Computed values

FeRhCo2 (100) surface (space group I-4m2, No. 119), 3.6 Å thick film by r2SCAN+rVV10 (remark: doubtful: it includes the strain energy of another functional's geometry) → surface energy per unit area 2.58 J m-2
AcZnPO (100) surface (space group P4/nmm, No. 129), 14.3 Å thick film by PBEsol+U (remark: doubtful: it includes the strain energy of another functional's geometry) → surface energy per unit area 0.92 J m-2
CaTl2Br4 (space group C2/m), (100) surface, 12.2 Å film by DFT (LDA) (remark: doubtful: it includes the strain energy of another functional's geometry) → surface energy per unit area 0.11 J m-2
CaZn2GaAl (100) surface (space group Imm2, No. 44), 10.2 Å thick film by r2SCAN+rVV10 (remark: doubtful: it includes the strain energy of another functional's geometry) → surface energy per unit area 1.29 J m-2
BaSrF2 (space group R-3m), (11-20) surface, 11.0 Å film by PET-MAD-S 1.6 (machine-learned potential) → surface energy per unit area 0.41 J m-2
MnBSi (010) surface (space group P21/m, No. 11), 4.3 Å thick film by MACE-MPA-0 (machine-learned potential) → surface energy per unit area 1.72 J m-2
Mg2AuGaSe4 (100) surface (space group I-42m, No. 121), 11.9 Å thick film by DFT (LDA) (remark: doubtful: it includes the strain energy of another functional's geometry) → surface energy per unit area 0.74 J m-2
Ra2PbTeO6 (110) surface (space group Fm-3m, No. 225), 9.2 Å thick film by HISS (remark: doubtful: it includes the strain energy of another functional's geometry) → surface energy per unit area 0.75 J m-2
Ti2MnIn (110) surface (space group P4/mmm, No. 123), 6.4 Å thick film by hybrid DFT (HSE06) (remark: doubtful: it includes the strain energy of another functional's geometry) → surface energy per unit area 1.96 J m-2
Ti2TaC2N (space group P-3m1), (10-10) surface, 8.0 Å film by WC (remark: doubtful: it includes the strain energy of another functional's geometry) → surface energy per unit area 3.83 J m-2
InGaAsSb (110) surface (space group P4mm, No. 99), 8.1 Å thick film by MACE-MPA-0 (machine-learned potential) → surface energy per unit area 0.20 J m-2
In3GaPSb3 (space group R3m), (11-20) surface, 8.8 Å film by HISS (remark: doubtful: it includes the strain energy of another functional's geometry) → surface energy per unit area 0.48 J m-2